Simulation summary

MnZrO3 in R3c, start: HSE06 | spin-polarised G₀W₀@HSE06 | margin from the conduction edge up to the lowest empty d level by G0W0 from HSE06 0.23 eV
Fe2MoO4 (molybdenum ferrite) in C2/m, start: HSE06 | spin-polarised G₀W₀@HSE06 | margin from the conduction edge up to the lowest empty d level by G0W0 from HSE06 0.00 eV